{"formula": "SmNi2Ge2", "sg": "I4/mmm", "xc": "r²SCAN", "permittivity at 633 nm (ε1)": 0.73, "permittivity at 633 nm (ε2)": 9.1}
{"formula": "Pd2CuZn3Al3", "sg": "P-62m", "xc": "r²SCAN", "permittivity at 633 nm (ε1)": -12, "permittivity at 633 nm (ε2)": 24}
{"formula": "ScNb3In2C2", "sg": "P3m1", "xc": "r²SCAN", "permittivity at 633 nm (ε1)": 7.5, "permittivity at 633 nm (ε2)": 22}
{"formula": "AgTi4S8", "sg": "F-43m", "xc": "r²SCAN", "permittivity at 633 nm (ε1)": 6.0, "permittivity at 633 nm (ε2)": 11}